## ZnInGaO4 in R3m, Be on Ga's site, ordered model, charge +1
r2SCAN meta-GGA results
Be displacement from the ideal lattice site: 0.39 Å